First-principles data

SiO2(101) surface (α-cristobalite) bearing 4.9 OH/nm² as single silanols, reaction O-Mo(NMe2)3* → O-Mo(NMe2)(NMeCH2)* + HNMe2 (hydrogen transfer between ligands; following O-H* + Mo(NMe2)4 → O-Mo(NMe2)3* + HNMe2; the grafted Mo is bonded to one O of the surface), cell cross-section 1.63 nm² parallel to the surface | rev-vdW-DF2//r2SCAN+rVV10 (remark: not checked against measurements) | reaction energy (to the separated products) 1.62 eV | reaction energy (to the adsorbed products, before desorption) 0.67 eV | desorption energy of the gaseous product 0.95 eV
H2(ads) → 2 H(ads) on Ru(0001) with 11.8 preadsorbed O atoms per nm², 1.02 nm² of surface per periodic cell | rev-vdW-DF2 (remark: this method missed its lab check on clean surfaces' barriers; a stray imaginary mode, so a lower structure may lie near) | activation barrier from the adsorbed reactant 0.26 eV
gas-phase dissociative electron attachment e⁻ + Si(OMe)2(OiPr) → Si(OMe)(OiPr) + OCH3⁻ | B2GP-PLYP-D3(BJ)//ωB97X-D3(BJ) (remark: not checked against measurements) | thermochemical threshold energy at 0 K 1.36 eV
monoclinic (P21/c) ZrO2 with Nb on 3.12% of the cation sites and N on 1.56% of the anion sites, stress-free, one quasi-random Zr31NbO63N cell | r2SCAN+rVV10 | density 5.850 g/cm³ | effective polar phonon frequency 349 cm-1
F⁻-induced Si–C bond scission in Si(OH)2F–CH3 (low-k SiCOH cluster model) in aqueous solution, 3 extra explicit H2O, [etchant] = 1 M, associative pathway | r2SCAN-D4/SMD//B3LYP-D4 (remark: this method missed its lab check) | Gibbs energy barrier at 25 °C (largest rise from the reactants or any minimum reached first) 151.7 kJ/mol | log10 of the Eyring rate per bond in s⁻¹ (25 °C, 1 mol/L of etchant) -13.8
orthorhombic dinickel silicide (space group Pnma), off-center F on Ni's site, 4c Ni position, closest atom Si at 2.29 Å | r2SCAN + defect scattering theory (remark: not checked against measurements) | residual resistivity in the dilute limit (averaged over directions) 24.6 μΩ cm per at.% | residual resistivity in the dilute limit (along a) 23.4 μΩ cm per at.% | residual resistivity in the dilute limit (along b) 22.7 μΩ cm per at.% | residual resistivity in the dilute limit (along c) 27.7 μΩ cm per at.%
an As dangling bond (backed by one Al, one Ga and one In) near the interface of Al2O3 on As-terminated In0.5Ga0.5As(001), 1.1 Å into the In0.5Ga0.5As from interface 1, the upper As-terminated (001) face of In0.5Ga0.5As against Al2O3, total charge 0, reaction: among the atoms of As• + HF, a step that breaks F-H and forms As-H | r2SCAN+rVV10 (remark: one path at one site in one model; a more direct path may be much lower; not checked against measurements) | energy of the transition state relative to the neutral dangling bond alone and HF in the gas -0.12 eV
H-terminated Si0.5Ge0.5(100)-(2×1) (one H per dimer atom), surface Ge atom (bonded to Si and 3 Ge; 1.2 Å below the surface's top heavy atom; one of 3 alike) | r2SCAN ΔSCF on r2SCAN+rVV10 geometries (remark: one random arrangement of the alloy; a 3p hole stands in for the 3d one) | core-level Ge 3d5/2 binding energy (from the vacuum level, calibrated to one measured line) 33.63 eV | core-level Ge 3d5/2 binding-energy shift (relative to the substrate's own line) 0.00 eV | initial-state part of the Ge 3d5/2 shift (relative to the substrate's own line) -0.04 eV | final-state (screening) part of the Ge 3d5/2 shift (relative to the substrate's own line) 0.04 eV
beta-silicon nitride, N_i, charge +2, spin 1/2, about Cs symmetry, nucleus: N with 3 Si at 1.68 to 1.76 Å, 3.35 Å from the atom with the most spin, mean of 2 alike | hybrid DFT (HSE06) | isotropic ¹⁴N hyperfine coupling a 2.97 MHz | axial ¹⁴N hyperfine coupling b (A∥ = a + 2b) 1.41 MHz | quadrupole coupling eQVzz/h of ¹⁴N -2.04 MHz | field-gradient asymmetry η 0.28 | net spin on the atom (in its Voronoi cell) 0.023 electrons | net s spin on the atom (in its PAW sphere) 0.001 electrons
dissociation of adsorbed EtCp into cyclo[C(CHCH3)CHCHCHCH]* and H* on the Mo(110) surface | harmonic transition-state theory on r2SCAN+rVV10//rev-vdW-DF2 (remark: the same calculation in rev-vdW-DF2 missed its lab check on barriers) | log10 of the forward rate constant in s⁻¹ (200 °C) 12.9 | log10 of the forward rate constant in s⁻¹ (300 °C) 12.9 | log10 of the forward rate constant in s⁻¹ (400 °C) 12.9 | log10 of the backward rate constant in s⁻¹ (300 °C, per site at unit coverages) 5.2
bond scission of adsorbed CHCHC that gives CCHC* and H* on cobalt (0001) | optB88-vdW//rev-vdW-DF2 (remark: not checked against measurements) | reaction energy (each species adsorbed separately) 0.15 eV
aqueous H2CO3, singlet, protonated at O ×2; ligand, in any protonation state: carbonate | B3LYP-D4/C-PCM with 12 explicit outer waters | mean number of hydrogen bonds donated to the outer waters 2 | mean number of hydrogen bonds accepted from the outer waters 2.3
Si(100)-(2×1), with one OH and one H on each dimer, and every OH on the same side of the row, surface O atom (bonded to H and Si, and to Al of the adsorbate; donating an H bond to O; level with the adsorbate-free surface's top heavy atom) beside intact adsorbed AlMe2Cl, coverage 0.85 per nm² | r2SCAN ΔSCF on r2SCAN+rVV10 geometries (remark: its lab check passed, but had no case like this) | core-level O 1s binding energy (from the vacuum level of the adsorbate-free surface, calibrated to one measured line) 537.56 eV
gas-phase reaction La(NEtMe)3 + NH3 → La(NH2)(NEtMe)2 + HNEtMe | transition-state theory on ωB97M-V//PBE0-D3(BJ) (remark: not checked against measurements; the saddle lies below the separated products; the reactants first form a complex; the barrier from the reactants' complex may be much higher) | log10 of the rate per molecule in s⁻¹ under 100 Pa of the co-reactant (200 °C) 6.4 | log10 of the rate per molecule in s⁻¹ under 100 Pa of the co-reactant (300 °C) 5.7 | log10 of the rate per molecule in s⁻¹ under 100 Pa of the co-reactant (400 °C) 5.2
first transition state in the aqueous cleavage of the Si-C bond of SiF3-CH3 (a cluster model of a low-k organosilicate) by H3PO4, 3 further explicit waters, etchant at 1 mol/L, associative path; at this point: Si-O forms | B3LYP-D4/C-PCM | Si-C distance (bond to the leaving group) 1.839 Å | magnitude of the imaginary frequency 136 cm-1 | Si-O distance (forming bond) 2.221 Å | angle between the forming bond and the bond to the leaving group 84 degrees
SiF3I adsorbed on Si-terminated NiSi2(111) | rev-vdW-DF2 (remark: this method missed its lab check) | adsorption energy (negative if bound) -0.33 eV | formation energy (against HF(g), SiH4(g), HI(g) and H2(g)) -4.76 eV
monoclinic hafnium oxide, Vac_Hf-W_Hf complex, lowest-energy configuration for each charge state | DD-r2SCAN (remark: the supercell may bias an open shell's anisotropy; not checked against measurements) | slope of the formation energy with tensile biaxial strain in the (001) plane (charge -3, Fermi level at the valence band top) -142 meV/% | slope of the formation energy with tensile strain under uniaxial stress along [100] (charge -3, Fermi level at the valence band top) -150 meV/%
monoclinic IGZO (space group P2/m), S_O, cation-ordered structure, O site coordinated by 2 Ga + 2 Zn, average distance 2.03 Å, total magnetic moment 1 μB for q = +1 and 0 μB for q = 0, metastable configuration for q = 0 | DFT (r2SCAN) (remark: one charge is never the lowest (negative U); from an extrapolated curve; such values missed their lab check) | relaxation energy (charge +1, from the geometry of charge 0) 0.47 eV | Huang Rhys factor (charge +1, from the geometry of charge 0) 12
bond scission of adsorbed CH3N(CH3)CH2C(CH3)(O)O that gives CH3N(CH3)CH2C(CH3)O* and O* on copper (111) | harmonic transition-state theory on rev-vdW-DF2 (remark: this method missed its lab check on barriers) | log10 of the forward rate constant in s⁻¹ (200 °C) 10.0 | log10 of the forward rate constant in s⁻¹ (300 °C) 10.6 | log10 of the forward rate constant in s⁻¹ (400 °C) 11.0
gaseous In(NH2)2⁺, singlet, cation of: diamidoindium | ωB97X-D3(BJ) | zero-point energy 1.368 eV | lowest harmonic wavenumber 145 cm-1 | highest harmonic wavenumber 3675 cm-1
HfO2 layer on the (001) surface of silicon, Hf atom (bonded to 6 O at 2.01 to 2.11 Å; 6.9 Å into the amorphous HfO2 from the interface) in a stack | HSE06 ΔSCF (remark: atoms' shifts narrowly missed their lab check; one small model of the interface; the frozen core made Hf's shifts 21% too large in test molecules) | core-level Hf 4f binding-energy shift (relative to the mean line inside the amorphous HfO2) -0.46 eV
h-boron nitride (space group P6_3/mmc), Vac_N, at the measured lattice, charge 0, spin 1/2, about Cs symmetry, nucleus: N with 3 B at 1.44 to 1.45 Å, 3.94 Å from the atom with the most spin, mean of 2 alike | PBEsol on HSE06 geometries | isotropic ¹⁴N hyperfine coupling a 0.75 MHz | axial ¹⁴N hyperfine coupling b (A∥ = a + 2b) 0.25 MHz | quadrupole coupling eQVzz/h of ¹⁴N 0.15 MHz | net spin on the atom (in its Voronoi cell) 0.005 electrons
dissociative electron ionisation of an isolated WF6 molecule giving neutral WF5, F⁺ and 2 outgoing electrons | ωB97M-V//ωB97X-D3(BJ) (remark: not checked against measurements) | thermochemical threshold energy at 0 K 22.34 eV
gadolinium-doped tetragonal ZrO2 (space group P42/nmc) with Gd on 6.25% of its cation sites and compensating vacancies on 1.56% of its O sites, in-plane lattice fixed to the polar phase's (111) plane at -2% biaxial strain, most stable orientation of this phase, one Zr30Gd2O63 special quasirandom structure | HSE06 on r2SCAN+rVV10 geometries (remark: the same calculation in r2SCAN+rVV10 missed its lab check; the polar phase is strongly distorted) | energy relative to the polar Pca21 film -6.2 meV per formula unit
amorphous oxide with a metal composition of In:Ga:Zn = 5:1:6, Ga atom (neighbours O at 1.87, 1.89 and 1.91 Å; nearest metal Zn at 3.18 Å; 1.8 Å from the defect) with the most spin in its sphere at an O vacancy (charge +1; the missing O was bonded to 1 In, 1 Ga and 1 Zn; nearest metals Ga at 1.8 Å, Zn at 2.1 Å, In at 2.4 Å, Zn at 3.3 Å and Zn at 3.8 Å) | HSE06 on r2SCAN geometries (remark: a learned potential made the glass; it may ionize in a larger cell; this form is never the stable one in HSE06) | net s spin on the atom (in its PAW sphere) 0.125 electrons | net p spin on the atom (in its PAW sphere) 0.100 electrons | net d spin on the atom (in its PAW sphere) 0.012 electrons
gaseous HfF4(PH3)⁺, doublet, in loosely held pieces, cation of: tetrafluoro(phosphine)hafnium | ωB97X-D3(BJ) | Hirshfeld charge on the Hf atom 1.13 e | least positive Hirshfeld charge on one F atom -0.24 e | most positive Hirshfeld charge on one F atom -0.21 e | Hirshfeld spin population on the Hf atom 0.01 | lowest Hirshfeld spin population on one F atom 0.00 | highest Hirshfeld spin population on one F atom 0.08
aqueous ligand substitution [MoF5(H2O)] + F⁻ → [MoF6]⁻ + H2O | ωB97M-V/SMD//B3LYP-D4 with 12 explicit outer waters (remark: this method missed its lab check; the method's mean absolute error on like measurements is 1.8 log units) | log10 of the binding constant at 25 °C 2.7 | standard Gibbs energy of reaction at 25 °C -15.4 kJ/mol
CuAu-ordered GaAlAs2 (space group P-4m2), Pb_Ga, ordered alloy | G0W0@r2SCAN + r2SCAN relaxation energies (remark: spin-orbit coupling matters here, and is left out; not converged with the cell's size; not checked against measurements) | transition level above valence band (+1/0) 1.38 eV | transition level above valence band (0/-1) 1.77 eV
amorphous oxide with a metal composition of In:Ga:Zn = 5:1:3, O atom (bonded to 2 In and 2 Zn; 3.92 Å from the defect) at interstitial H (charge +1; as a hydroxyl; nearest metals In at 2.5 Å, In at 2.6 Å, In at 2.7 Å, In at 2.7 Å and In at 3.0 Å) | DFT (r2SCAN) (remark: not checked against measurements; a learned potential made the glass; without the cell's charged background, about 0.2 eV higher per unit of positive charge; with the core hole its sign may differ) | initial-state O 1s binding-energy shift (relative to its element's mean in the defect-free film) -0.14 eV | initial-state O 1s binding-energy shift (relative to the same atom without the defect) 0.21 eV
4H-SiC(0001) covered with H, reaction SiH2Cl2(g) + H* → SiH2Cl* + HCl(g) (exchange with a surface group; the two bonds swap partners) at a surface Si atom, cell cross-section 0.98 nm² parallel to the surface | transition-state theory on ωB97M-V//r2SCAN+rVV10 with a CCSD(T) cluster correction (remark: not checked against measurements) | log10 of the rate of crossing the barrier in s⁻¹ (from the gas at 1 Torr, per free site, 1100 °C) -9.2 | log10 of the rate of crossing the barrier in s⁻¹ (from the gas at 1 Torr, per free site, 1350 °C) -7.4 | log10 of the rate of crossing the barrier in s⁻¹ (from the gas at 1 Torr, per free site, 1600 °C) -6.0
amorphous In-Ga-O with In:Ga = 2:1, O atom (neighbours Ga at 1.93 Å (which has 5 O), In at 2.27 Å (5 O), In at 2.28 Å (7 O), In at 2.34 Å (6 O); H at 1.87 Å; 1.87 Å from the defect) at interstitial H (charge 0; as H on metal; nearest metals In at 2.1 Å, Ga at 2.7 Å, In at 2.8 Å, In at 3.2 Å and Ga at 3.2 Å) | DFT (r2SCAN) (remark: a learned potential made the glass; the structure isn't a minimum in HSE06; this form is never the stable one in HSE06) | isotropic ¹⁷O hyperfine coupling -102 MHz | principal ¹⁷O hyperfine value (smallest in size) -61.0 MHz | principal ¹⁷O hyperfine value (middle in size) -62.0 MHz | principal ¹⁷O hyperfine value (largest in size) -184 MHz
H atom adsorbed on Rh(111) at an I precoverage of 6.0 nm⁻², 1.01 nm² of surface per periodic cell | optB88-vdW//rev-vdW-DF2 (remark: the same calculation in rev-vdW-DF2 missed its lab check on clean surfaces) | formation energy (against H2(g)) -0.25 eV | change in adsorption energy from the clean surface (positive if weaker) 0.21 eV